According to B3LYP-D4/C-PCM, the second transition state in the aqueous oxidation of the Si-H bond of Si(OSiH3)(SiH3)2-H (a cluster model of silicon's native oxide) by H2O2 with F⁻ (3 further explicit waters, etchant at 1 mol/L, its parts already together, multistep oxidation; at this point: H-O forms, Si-H breaks, O-O breaks and H transfer) has a Si-H distance (bond to the leaving group) of 1.628 Å and a magnitude of the imaginary frequency of 672 cm-1. According to PBEsol, the band of the symmetric Mo-O stretch of O bonded to In and Mo (one mode per cell) at the reacting site after the step O-H* + MoO2Cl2 → O-MoO2Cl* + HCl on hydroxylated bixbyite In2O3(111), with 3.4 bridging OH per nm² (1.8 nm² cell) (remark: the product may have lower forms) has a mean length of the stretching bonds of 1.731 Å. At the r2SCAN+rVV10 level, a free-standing (110) film of 6 cation layers cut from rutile (P42/mnm) GeO2 (2×1 cell, bare, doped with 1 Hf for Ge per 36 Å² cell, dopants in the second cation layer) (remark: this method missed its lab check) shows a segregation energy from the film's middle (negative if favorable) of -0.186 eV per Hf. According to rev-vdW-DF2, RuO(CH2CHCHCH2)* → RuO* + CH2CHCHCH2* on Ru(10-15) has a Ru-C distance in the transition state (breaking bond) of 3.27 Å, a magnitude of the transition state's imaginary frequency (rigid slab) of 72 cm-1, a net Bader charge on the adsorbate in the transition state of -0.77 e and a zero-point correction to the forward barrier of -0.02 eV. At the HSE06 on r2SCAN+rVV10 geometries level, polar orthorhombic (Pca21) Hf0.5Zr0.5O2 with Ta on 12.5% of the cation sites and N on 6.25% of the anion sites (stress-free, one quasi-random Hf14Zr14Ta4O60N4 cell) (remark: not checked against measurements) shows a theoretical band gap (counting any defect levels) of 4.44 eV. According to r2SCAN with HSE06 band edges, Ru at an interstitial site (Ru_i) in WO3 in P21/c (in the growth that favours it most, with chemical potentials relative to the elements of 0 eV for Ru) (remark: a lower state may be missing; not checked against measurements) has a formation energy with Fermi level at valence band top (charge +4) of -8.17 eV, a formation energy with Fermi level at valence band top (charge +3) of -6.00 eV and a formation energy with Fermi level at valence band top (charge +2) of -3.62 eV. At the r2SCAN+rVV10 level, the band of the C-C stretch of CH3 bonded to C (mixed with the N-C stretch of CH2 bonded to C and N; the lower in wavenumber of 2 such; one mode per cell) at the reacting site before the step O-H* + (O)2Hf(NEtMe)2* → (O)3Hf(NEtMe)* + HNEtMe (earlier: Hf(NEtMe)4 binds at O-H and loses NEtMe as HNEtMe, then the grafted group loses NEtMe as HNEtMe to another O-H) on amorphous SiO2 with 4.1 OH per nm² (1.5 nm² cell) (remark: such values missed their lab check in r2SCAN+rVV10; one small patch, and a learned potential made the glass) shows a harmonic wavenumber of 899 cm-1 and a harmonic wavenumber with D in place of H of 742 cm-1. According to HSE06, Mg incorporated on the Al sublattice neighboring Si incorporated on the Al sublattice (Mg_Al–Si_Al) in α-Al2O3 in R-3c (charge -1, spin 1/2, about C1 symmetry, nucleus: Al with 6 O at 1.83 to 2.01 Å, 3.37 Å from the atom with the most spin) (remark: this charge is never the stable one; the isotropic part lacks core polarization) has a principal ²⁷Al hyperfine value (smallest in size) of 19.5 MHz, a principal ²⁷Al hyperfine value (middle in size) of 19.7 MHz and a principal ²⁷Al hyperfine value (largest in size) of 23.1 MHz.